First-principles data

r²SCAN predicts that Ba8IrAgAu2 in P2/m has a formation energy of -0.40 eV/atom.

r2SCAN+U predicts that FePd2F8 in C2/m has a NN Fe–F separation of 1.92 Å and a NN Pd–F separation of 1.94 Å.

r²SCAN predicts that orthorhombic V2Ru3Ge in Cmmm has a 11 component of the elastic stiffness tensor in Voigt notation of 431 GPa, a 12 component of the elastic stiffness tensor in Voigt notation of 161 GPa, a 13 component of the elastic stiffness tensor in Voigt notation of 182 GPa, a 22 component of the elastic stiffness tensor in Voigt notation of 423 GPa, a 23 component of the elastic stiffness tensor in Voigt notation of 183 GPa and a 33 component of the elastic stiffness tensor in Voigt notation of 383 GPa.

r²SCAN predicts that tetragonal ThRu2GeSi in I4mm has a ⟨V_Bader⟩(Th) of 21.3 Å³, a ⟨V_Bader⟩(Ru) of 18.6 Å³, a ⟨V_Bader⟩(Ge) of 16.6 Å³ and a ⟨V_Bader⟩(Si) of 13.6 Å³.

r²SCAN gives tetragonal MnCo2Pt9 in P4/mmm a ⟨V_Bader⟩(Mn) of 9.5 Å³, a ⟨V_Bader⟩(Co) of 9.8 Å³ and a ⟨V_Bader⟩(Pt) of 16.3 Å³.

r2SCAN+rVV10 predicts that monoclinic Cs2Hg2UBr6 in C2/m has a depth of the other spin channel's band edge below the valence band maximum of 0.57 eV and an energy of the other spin channel's band edge above the conduction band minimum of 0.85 eV.

r2SCAN+rVV10 gives triclinic C12H11NO3 in P-1 a principal component of the electric field gradient at the nitrogen site of -8.08 ×10²¹ V/m², a N quadrupolar asymmetry parameter η_Q of 0.08, an unsigned quadrupole coupling constant (QCC) of N of 3.99 MHz and a highest ν_NQR(N) of 3.08 MHz.

r2SCAN+rVV10 gives C24H22ClNO3 in P1 a hole effective mass m_h* at 6° from [010] of 16 m0.

r²SCAN predicts that orthorhombic ScCoAl in Pnma has a total magnetic moment per atom of 0.00 Bohr magnetons per atom.

r2SCAN+rVV10 predicts that tetragonal CaSb2P in P4mm has a lightness in the CIE L*a*b* color space of 69, a redness (a*) of -3, a b* (CIELAB color) of -6 and a colour coordinate C* (CIELAB) of 6.

r²SCAN predicts that orthorhombic Sr2Al3Si4 in Cmce has a principal component of the electric field gradient at the strontium site of 1.46 ×10²¹ V/m², a Sr quadrupolar asymmetry parameter η_Q of 0.57, an unsigned quadrupole coupling constant (QCC) of Sr of 10.8 MHz and a highest ν_NQR(Sr) of 1.74 MHz.

r²SCAN predicts that orthorhombic Mg5Bi in Pmmn has a principal component of the electric field gradient at the bismuth site of 15.8 ×10²¹ V/m², a Bi quadrupolar asymmetry parameter η_Q of 0.44, an unsigned quadrupole coupling constant (QCC) of Bi of 161 MHz and a highest ν_NQR(Bi) of 26.5 MHz.